Within PBEsol, AlTaO4 in Pbcn (remark: doubtful) is found to have a hole mass (harmonic mean over directions) of 1.465 m_e.
Within r2SCAN, Mg3Hg3Zn2S8 in C2/m is found to have a mean electron effective mass of 0.57 electron masses.